Computed values

EAM (force field) gives Fe5Co2Pd3 (space group P4/mmm) a wavenumber of the lowest-lying optical phonon at the Brillouin zone centre (negative if imaginary) of 60.14 cm⁻¹. PBE gives TaP (space group P63/mmc) (at 7.5 GPa) a wavenumber of the lowest-lying optical phonon at the Brillouin zone centre (negative if imaginary) of 150.9 cm⁻¹. PBEsol predicts that SnSi5C6 (space group P3m1) has a wavenumber of the lowest-lying optical phonon at the Brillouin zone centre (negative if imaginary) of 89.90 cm⁻¹ and a direction-averaged optical dielectric constant of 7.622. Tersoff (force field) gives ordered Ge0.75Si0.25 (space group P-3m1) a wavenumber of the lowest-lying optical phonon at the Brillouin zone centre (negative if imaginary) of 74.22 cm⁻¹. rigid-ion Morse (force field) gives Mg2ZnO3 (space group I4/mmm) (+1.6% uniaxial strain along [100], other dimensions held) a wavenumber of the lowest-lying optical phonon at the Brillouin zone centre (negative if imaginary) of 160.5 cm⁻¹. PBE gives BaTiO2S (space group Pm) a wavenumber of the lowest-lying optical phonon at the Brillouin zone centre (negative if imaginary) of 94.61 cm⁻¹, a direction-averaged optical dielectric constant of 6.010 and a polarization-averaged long-wavelength refractive index of 2.451. PBE+D3(BJ) predicts that ordered AlTe0.25Se0.5S0.25 (space group P3m1) has a wavenumber of the lowest-lying optical phonon at the Brillouin zone centre (negative if imaginary) of 21.78 cm⁻¹. GFN1-xTB (tight binding) predicts that hexagonal-diamond Ge (space group P63/mmc) (+3% uniaxial strain along [11-20], other dimensions held) has a wavenumber of the lowest-lying optical phonon at the Brillouin zone centre (negative if imaginary) of 51.23 cm⁻¹. PBEsol predicts that Ba3LaBi2 (space group Immm) has a wavenumber of the lowest-lying optical phonon at the Brillouin zone centre (negative if imaginary) of 35.29 cm⁻¹. SevenNet-0 (machine-learned potential) predicts that ZnMnS2 (space group R3m) (remark: not the ground state) has a wavenumber of the lowest-lying optical phonon at the Brillouin zone centre (negative if imaginary) of 71.88 cm⁻¹. MACE-MPA-0 (machine-learned potential) predicts that CdGeSeTe (space group R3m) has a wavenumber of the lowest-lying optical phonon at the Brillouin zone centre (negative if imaginary) of 36.94 cm⁻¹. SevenNet-0 (machine-learned potential) gives fct FePt a wavenumber of the lowest-lying optical phonon at the Brillouin zone centre (negative if imaginary) of 98.20 cm⁻¹. LDA gives ordered Sn0.25Si0.75C (space group P-43m) (-3.6% uniaxial strain along [111], other dimensions held) a wavenumber of the lowest-lying optical phonon at the Brillouin zone centre (negative if imaginary) of 222.2 cm⁻¹, a direction-averaged optical dielectric constant of 7.815 and a polarization-averaged long-wavelength refractive index of 2.796. optB88-vdW gives BaPCl (space group I4mm) a wavenumber of the lowest-lying optical phonon at the Brillouin zone centre (negative if imaginary) of -76.38 cm⁻¹. PBEsol gives Al2PAs (space group R3m) (-1.5% uniaxial strain along [0001]) a wavenumber of the lowest-lying optical phonon at the Brillouin zone centre (negative if imaginary) of 82.76 cm⁻¹ and a direction-averaged optical dielectric constant of 8.879. PBEsol gives KNaF2 (space group R-3m) (+4.5% shear strain between [11-20] and [0001]) a wavenumber of the lowest-lying optical phonon at the Brillouin zone centre (negative if imaginary) of 123.8 cm⁻¹ and a direction-averaged optical dielectric constant of 1.987. PBE predicts that Pb2CGe (space group P3m1) has a wavenumber of the lowest-lying optical phonon at the Brillouin zone centre (negative if imaginary) of -29.55 cm⁻¹. PBEsol predicts that GaAl2As3 (space group P3m1) (-1.2% biaxial strain in the (0001) plane) has a wavenumber of the lowest-lying optical phonon at the Brillouin zone centre (negative if imaginary) of 56.98 cm⁻¹. MACE-MPA-0 (machine-learned potential) gives ordered GaP0.2Sb0.8 (space group Imm2) a wavenumber of the lowest-lying optical phonon at the Brillouin zone centre (negative if imaginary) of 47.45 cm⁻¹. PET-OMat-S (machine-learned potential) predicts that YScInN3 (space group P3m1) has a wavenumber of the lowest-lying optical phonon at the Brillouin zone centre (negative if imaginary) of 99.18 cm⁻¹. PBEsol predicts that ordered In0.5Ga0.5Te (space group I4/mcm) has a wavenumber of the lowest-lying optical phonon at the Brillouin zone centre (negative if imaginary) of -41.82 cm⁻¹. r2SCAN gives GaIn2As2Sb (space group P3m1) a wavenumber of the lowest-lying optical phonon at the Brillouin zone centre (negative if imaginary) of 34.55 cm⁻¹. SevenNet-l3i5 (machine-learned potential) gives ordered In0.5Al0.5Sb (space group Pmn21) (-1.5% biaxial strain in the (100) plane) a wavenumber of the lowest-lying optical phonon at the Brillouin zone centre (negative if imaginary) of 29.93 cm⁻¹. PET-OMat-S (machine-learned potential) gives Hf3Mo2N5 (space group R-3m) a wavenumber of the lowest-lying optical phonon at the Brillouin zone centre (negative if imaginary) of 83.09 cm⁻¹.